First-principles data

bare Ru(0001) versus 4H-SiC(0001), with one OH on each top Si atom, initial uptake of (1-ethyl-1,4-cyclohexadiene)(ethylbenzene)ruthenium with no inhibitor, precursor at 10 Pa / transition-state theory on r2SCAN+rVV10 (no better than guessing on published processes) (remark: this method missed its lab check on sticking probabilities; first steps on ideal surfaces, not a film's selectivity; the limits are for a further step that takes 1 s or no time; this approach missed its lab check on selectivity; uptake on Ru(0001) may be too high; uptake on hydroxylated SiC is rough) / lower limit of the base-10 logarithm of the rate of uptake on Ru(0001) relative to that on hydroxylated SiC at 150 °C: 18.3 / lower limit of the base-10 logarithm of the rate of uptake on Ru(0001) relative to that on hydroxylated SiC at 250 °C: 15.9 / lower limit of the base-10 logarithm of the rate of uptake on Ru(0001) relative to that on hydroxylated SiC at 350 °C: 14.1 / upper-bound estimate of the decadic logarithm of the uptake-rate ratio of Ru(0001) to hydroxylated SiC at 150 °C: 25.3 / upper-bound estimate of the decadic logarithm of the uptake-rate ratio of Ru(0001) to hydroxylated SiC at 250 °C: 23.7 / upper-bound estimate of the decadic logarithm of the uptake-rate ratio of Ru(0001) to hydroxylated SiC at 350 °C: 20.7
2×1 reconstruction of Si(100) with one OH and one H coadsorbed on each dimer and OH at the same end of every dimer in a row, reaction O-H* + Hf(NEtMe)4 → O-Hf(NEtMe)3* + HNEtMe (Hf(NEtMe)4 = tetrakis(ethylmethylamido)hafnium), 1.18 nm² cell, gas at 10 Pa / transition-state theory on optB88-vdW//r2SCAN+rVV10 (remark: not checked against measurements; an upper limit) / Ea for desorption of the gaseous product (Arrhenius, 250 °C): 0.82 eV / log10 of the desorption rate constant of the gaseous product in s⁻¹ at 250 °C: 11.4
bare (100) face of TiN, reaction [C4H9S]* + Mo(CO)6 → [C4H9S]Mo(CO)5* + CO at a full inhibitor layer of butanethiol (bound by BuSH → C4H9S* + ½ H2; 5.6 per nm²), less one molecule per cell,, 1.78 nm² cell / rev-vdW-DF2//r2SCAN+rVV10 (remark: not checked against measurements; the reference layer relaxed to a lower form) / energy of the adsorbed products relative to the separated reactants: 1.64 eV / reaction energy to the fully separated products, referenced to the separated reactants: 1.34 eV
clean (110) facet of Mo, reaction MoF6 → MoF4* + F* + F* at a full inhibitor layer of aniline (bound by aniline → C6H6N* + ½ H2; 2.6 per nm²), 1.54 nm² cell / r2SCAN+rVV10 (remark: the inhibitors move aside, over an unknown barrier) / atoms-in-molecules (AIM) charge of the reacting F atom at the transition state: -0.75 e
amorphous Al2O3 with 7.2 OH per nm², carrying the product of O-H* + MoOF4 → O-MoOF3* + HF, H2 adsorbed, 1.11 nm² cell / transition-state theory on ωB97M-V//r2SCAN+rVV10 (remark: not checked against measurements; one patch of a glass that a learned potential made; the slab has a lower form) / lg(k_des/s⁻¹), molecular desorption, T = 150 °C: 12.9 / lg(k_des/s⁻¹), molecular desorption, T = 250 °C: 13.0 / lg(k_des/s⁻¹), molecular desorption, T = 350 °C: 13.0 / lg(k_des/s⁻¹), molecular desorption, T = 450 °C: 13.0
clean (111) facet of Cu, reaction Hf(MeCp)2Me2 → Hf(MeCp)2Me* + Me* (Hf(MeCp)2Me2 = dimethylbis(methylcyclopentadienyl)hafnium) at a full inhibitor layer of butanethiol (bound by BuSH → C4H9S* + ½ H2; 6.1 per nm²), less one molecule per cell,, 1.48 nm² cell / optB88-vdW//r2SCAN+rVV10 (remark: not checked against measurements; a product has no bond to the surface, and might desorb; a surface atom is drawn up, over an unknown barrier; the inhibitors move aside, over an unknown barrier) / energy of the adsorbed products relative to the separated reactants: 1.14 eV
model native oxide of Cu: Cu2O(100), bridging OH coverage 5.6 per nm², reaction Ru(EtCp)2 → C14H17Ru* + H* (by C-H scission, and then H2O leaves to the gas; Ru(EtCp)2 = bis(ethylcyclopentadienyl)ruthenium) at a full inhibitor layer of 3-hexyne (bound by hexyne + H* → C6H11*; 2.8 per nm²), less one molecule per cell,, 1.43 nm² cell / rev-vdW-DF2//r2SCAN+rVV10 (remark: not checked against measurements) / ETS relative to the separated reactants: 0.61 eV / ETS − EIS, with the adsorbed state as initial state (IS): 1.55 eV / change in transition-state energy on inhibition, inhibited minus uninhibited, most favourable site on each surface: -0.09 eV / energy of the adsorbed products relative to the separated reactants: 0.45 eV / reaction energy to the fully separated products, referenced to the separated reactants: 0.42 eV
β-Si3N4(0001) with 6.0 OH and 6.0 NH per nm², carrying the product of Mo(cht)(CO)3 → Mo(cht)(CO)2* + CO, reaction Mo(cht)(CO)2* + H2 → Mo(cht)(CO)2(H2) (which leaves the surface), 1.50 nm² cell, gas at 10 Pa / transition-state theory on r2SCAN+rVV10 (remark: not checked against measurements; the precursor's own reaction is doubtful; the slab has a lower form) / log10 of the desorption rate constant of the gaseous product in s⁻¹ at 250 °C: 12.0 / log10 of the reaction probability at 250 °C: -7.7
amorphous HfO2 with 6.7 OH per 100 Å² of surface, reaction [C3H4F3S]* + HfCl4 → Cl* + [C3H4F3S]HfCl3 at a full inhibitor layer of CF3C2H4SH (bound by CF3C2H4SH + OH* → C3H4SF3* + H2O; 3.3 per nm²), less one molecule per cell,, 1.19 nm² cell / HSE06-D3(BJ)//r2SCAN+rVV10 (remark: not checked against measurements; one patch of a glass that a learned potential made) / reaction energy to the fully separated products, referenced to the separated reactants: 0.69 eV
(2×1) oxygen-covered W(110) surface (½ ML in threefold sites), reaction Ru(EtCp)2 → C14H17Ru* + H* (by C-H scission, on the surface's metal atoms; Ru(EtCp)2 = bis(ethylcyclopentadienyl)ruthenium) at a full inhibitor layer of aniline (bound by aniline → C6H6N* + ½ H2; 3.5 per nm²), less one molecule per cell,, 1.70 nm² cell, gas at 10 Pa / transition-state theory on r2SCAN+rVV10 (remark: not checked against measurements; assumes that the H is carried off; with estimated vibrations) / log10 of the site-normalised net rate (s⁻¹) at 150 °C, parallel reactions not considered: -1.7 / log10 of the site-normalised net rate (s⁻¹) at 250 °C, parallel reactions not considered: -1.5 / log10 of the site-normalised net rate (s⁻¹) at 350 °C, parallel reactions not considered: -1.4
amorphous SiO2 with 4.1 OH per nm², reaction O-[C6H15Si]* + HfCl4 → O-HfCl3* + [C6H15Si]Cl at a full inhibitor layer of (tert-butyl)(dimethylamino)dimethylsilane (bound by SiMe2(tBu)(NMe2) + H* → SiC6H15* + C2H7N; 2.1 per nm²), less one molecule per cell,, 1.45 nm² cell, gas at 10 Pa / transition-state theory on HSE06-D3(BJ)//r2SCAN+rVV10 (remark: not checked against measurements; one patch of a glass that a learned potential made; the slab has a lower form; with estimated vibrations) / log10 of the site-normalised net rate (s⁻¹) at 150 °C, parallel reactions not considered: -14.9 / log10 of the site-normalised net rate (s⁻¹) at 250 °C, parallel reactions not considered: -11.4 / log10 of the site-normalised net rate (s⁻¹) at 350 °C, parallel reactions not considered: -9.7
amorphous MoO3 slab with a surface OH density of 4.1 per nm², modeling the native oxide on molybdenum, reaction O-H* + MoCl5 → O-MoCl4* + HCl at a full inhibitor layer of acetic acid (bound by AcOH + OH* → C2H3O2* + H2O; 4.1 per nm²), less one molecule per cell,, 1.46 nm² cell / optB88-vdW//r2SCAN+rVV10 (remark: not checked against measurements; a structure isn't fully relaxed; from a constrained structure, not a true saddle; one patch of a glass that a learned potential made; the products lie above the transition state; the reference layer relaxed to a lower form) / ETS relative to the separated reactants: -0.65 eV / change in transition-state energy on inhibition, inhibited minus uninhibited, most favourable site on each surface: -0.21 eV
bare Ru(0001), reaction C4H11OSi* → CH2* + C3H9OSi* at a full inhibitor layer of methoxytrimethylsilane (bound by SiMe3(OMe) → SiC4H11O* + ½ H2; 2.5 per nm²), 1.57 nm² cell / r2SCAN+rVV10 (remark: an unconfirmed saddle; some of the layer's molecules broke further as it was packed) / dTS(Si–C) of the bond cleaved in the reaction: 1.93 angstrom / minimum possible magnitude of the transition state's imaginary frequency: 93 cm^-1
clean (111) facet of Rh, reaction Hf(NMe2)4 → C8H23HfN4* + H* (by C-H scission; Hf(NMe2)4 = tetrakis(dimethylamido)hafnium) at a full inhibitor layer of (dimethylamino)trimethylsilane (bound by SiMe3(NMe2) → SiC5H14N* + ½ H2; 2.0 per nm²), 0.99 nm² cell, gas at 10 Pa / transition-state theory on r2SCAN+rVV10 (remark: not checked against measurements; assumes that the H is carried off; r2SCAN+rVV10's magnetism here may be an artefact; with estimated vibrations) / log10 of the site-normalised net rate (s⁻¹) at 150 °C, parallel reactions not considered: -3.0 / log10 of the site-normalised net rate (s⁻¹) at 250 °C, parallel reactions not considered: -3.8 / log10 of the site-normalised net rate (s⁻¹) at 350 °C, parallel reactions not considered: -4.2
amorphous TiO2 with 4.1 OH per nm² after the reaction O-H* + Ru(C6H6)(chd) → O-Ru(C6H6)(chd·H)*, H2 adsorbed, 1.46 nm² cell / r2SCAN+rVV10 (remark: one patch of a glass that a learned potential made) / nearest-neighbor distance from the molecule's H to surface Ti: 3.41 angstrom / net charge of the adsorbed molecule by Bader charge analysis: 0.00 e
bare Co(0001), reaction Hf(NMe2)4 → C8H23HfN4* + H* (by C-H scission; Hf(NMe2)4 = tetrakis(dimethylamido)hafnium) at a full inhibitor layer of butylphosphonic acid (bound by BuPO3H2 → PC4H10O3* + ½ H2; 5.4 per nm²), less one molecule per cell,, 1.47 nm² cell / r2SCAN+rVV10 (remark: not checked against measurements; from a constrained structure, not a true saddle) / ETS relative to the separated reactants: 3.32 eV / ETS − EIS, with the adsorbed state as initial state (IS): 3.93 eV
hydroxylated hexagonal La2O3(0001), with 10.0 OH per nm², tetrakis(dimethylamido)hafnium adsorbed on a full inhibitor layer of aniline (bound by aniline + OH* → C6H6N* + H2O; 3.3 per nm²), less one molecule per cell,, 1.20 nm² cell / ωB97M-V//r2SCAN+rVV10 (remark: not checked against measurements; the slab has a lower form; the surface has many forms, and lower ones may exist) / molecular ΔE_ads (negative for binding): -1.05 eV
wurtzite CoO(0001) with 5.7 bridging OH per nm² (a model of cobalt's native oxide), reaction O-[C6H11]* + Hf(NMe2)4 → O-Hf(NMe2)3* + [C6H11]NMe2* (Hf(NMe2)4 = tetrakis(dimethylamido)hafnium) at a full inhibitor layer of 3-hexyne (bound by hexyne + H* → C6H11*; 2.8 per nm²), less one molecule per cell,, 1.40 nm² cell / r2SCAN+rVV10 (remark: an unconfirmed saddle) / C–N distance between the reacting atoms in the transition state: 1.48 angstrom / Hf–O distance between the reacting atoms in the transition state: 2.06 angstrom / C–O distance between the reacting atoms in the transition state: 1.95 angstrom / Hf–N distance between the reacting atoms in the transition state: 2.44 angstrom
bare NiSi(010), in the setting Pnma, whose b is the shortest axis, reaction MoCl5 → MoCl4* + Cl* at a full inhibitor layer of butanethiol (bound by BuSH → C4H9S* + H*; 4.4 per nm²), less one molecule per cell,, 1.13 nm² cell, gas at 10 Pa / transition-state theory on r2SCAN+rVV10 (remark: not checked against measurements; an unconfirmed saddle; the reference layer relaxed to a lower form; the slab has a lower form; with estimated vibrations) / activation energy for reaction out of the adsorbed state from the Arrhenius equation at 400 °C: 0.21 eV / lg(A/s⁻¹) for the forward reaction of the adsorbed reactant, T = 400 °C: 13.2 / decadic logarithm of the rate coefficient in s⁻¹ for reaction out of the adsorbed state at 400 °C: 11.6 / lg(k_rev/s⁻¹), T = 400 °C: 12.5 / log10 of the site-normalised forward rate (s⁻¹) at 400 °C, reverse step neglected: 4.1
Ge(100)-2×1:H, with a single H on every dimer atom, reaction Ge-H* + SiCl4 → Ge-SiCl3* + HCl, 1.28 nm² cell / HSE06-D3(BJ)//r2SCAN+rVV10 (remark: not checked against measurements) / energy of the adsorbed products relative to the separated reactants: -0.19 eV / reaction energy to the fully separated products, referenced to the separated reactants: 0.00 eV / energy of desorption of the volatile product: 0.19 eV
amorphous Si2N2O (1.7 NH2/nm², 3.4 OH/nm², 3.4 NH/nm²), reaction N-H* + Hf(MeCp)2Me(OMe) → N-Hf(MeCp)2Me* + MeOH (Hf(MeCp)2Me(OMe) = methoxo(methyl)bis(methylcyclopentadienyl)hafnium), 1.18 nm² cell / r2SCAN+rVV10 (remark: not checked against measurements; its edge-sharing tetrahedra may be unusually reactive; one patch of a glass that a learned potential made; the slab has a lower form) / energy of the adsorbed products relative to the separated reactants: -0.46 eV / reaction energy to the fully separated products, referenced to the separated reactants: 0.28 eV / energy of desorption of the volatile product: 0.74 eV
H-passivated 4H-SiC(0001) with one H atom per top-layer Si, RuO4 adsorbed, 0.98 nm² cell / transition-state theory on optB88-vdW//r2SCAN+rVV10 (remark: not checked against measurements; on the hexagonally stacked one of this polytype's two terraces) / lg(k_des/s⁻¹), molecular desorption, T = 150 °C: 12.2 / lg(k_des/s⁻¹), molecular desorption, T = 250 °C: 12.7 / lg(k_des/s⁻¹), molecular desorption, T = 350 °C: 13.0
bare TiSi2 (C54) (001), reaction Ru(C6H6)(chd) → C12H13Ru* + H* (by C-H scission; Ru(C6H6)(chd) = (benzene)(1,3-cyclohexadiene)ruthenium), 1.57 nm² cell / RPBE//r2SCAN+rVV10 (remark: r2SCAN+rVV10 missed its lab check on barriers; a higher saddle may lie on the way; the slab has a lower form) / ETS relative to the separated reactants: -0.63 eV
amorphous InGaZnO4 with 6.9 OH per 100 Å² of surface, reaction MoOCl4 → MoOCl3* + Cl*, 1.16 nm² cell / HSE06-D3(BJ)//r2SCAN+rVV10 (remark: r2SCAN+rVV10 missed its lab check on barriers; a higher saddle may lie on the way; one patch of a glass that a learned potential made; other bonds change too; the slab has a lower form) / ETS relative to the separated reactants: -2.28 eV